First-principles data

| Compound | Symmetry | Case | Functional | Remark | Phonon mean free path ℓ at which the normalised accumulated κ is 50% [nm] |
|---|---|---|---|---|---|
| rhombohedral IGZO | R3m | F interstitial defect (F_{i}), ordered model, q = -1, n_def = 1×10²⁰ cm⁻³, T = 300 K, BTE-RTA without phonon-carrier scattering | r2SCAN + T-matrix and Boltzmann transport | this method missed its lab check on dopants that give free carriers; the defect's scattering is probably a little low; the real, disordered material conducts heat much less well | 200 |